DFT results

compound & case & functional & remark & Bader charge of the reacting N atom at the transition state [e] & Bader charge of the reacting Mo atom at the transition state [e] & Bader charge of the reacting C atom at the transition state [e] \\
\hline
amorphous Al2O3 with 7.2 OH per nm² & reaction [C6H6N]* + Mo(CO)6 → [C6H6N]Mo(CO)5* + CO at a full inhibitor layer of aniline (bound by aniline + OH* → C6H6N* + H2O; 4.5 per nm²), less one molecule per cell,, 1.11 nm² cell & r2SCAN+rVV10 & one patch of a glass that a learned potential made; the slab has a lower form & -1.48 & 1.46 & 1.11 \\